Simulation summary

Task: estimate the PBEsol, with HSE06's band energies result for MgKP [P4/nmm].
Answer: momentum relaxation time of holes 7 fs, hole mobility along c, where the crystal is tetragonal, trigonal or hexagonal 2 cm²/(V s), hole mobility from full matrix elements, along the best axis 17 cm²/(V s), size of the Seebeck coefficient with 10¹⁸ holes per cm³, by that model 580 μV/K, holes' density-of-states mass on HSE06's bands 2.10 mₑ and electron mobility in the basal plane, where the crystal is tetragonal, trigonal or hexagonal 230 cm²/(V s)

Task: estimate the PBEsol, with HSE06's band energies result for Ca3Al2P4 [C2/c].
Answer: momentum relaxation time of holes 24 fs, hole mobility from full matrix elements, along the best axis 140 cm²/(V s), size of the Seebeck coefficient with 10¹⁸ holes per cm³, by that model 360 μV/K, holes' density-of-states mass on HSE06's bands 0.49 mₑ, weighted electron mobility, the mobility times the density-of-states mass to the power 3/2 35 cm²/(V s) and weighted hole mobility, the mobility times the density-of-states mass to the power 3/2 34 cm²/(V s)

Task: estimate the PBEsol, with HSE06's band energies result for 3R-ZrCl2 [R3m] (remark: not converged).
Answer: momentum relaxation time of holes 240 fs, hole mobility along c, where the crystal is tetragonal, trigonal or hexagonal 4 cm²/(V s), hole mobility from full matrix elements, along the best axis 1000 cm²/(V s), weighted hole mobility, the mobility times the density-of-states mass to the power 3/2 2300 cm²/(V s), hole mobility in the basal plane, where the crystal is tetragonal, trigonal or hexagonal 1000 cm²/(V s) and electron mobility along c, where the crystal is tetragonal, trigonal or hexagonal 84 cm²/(V s)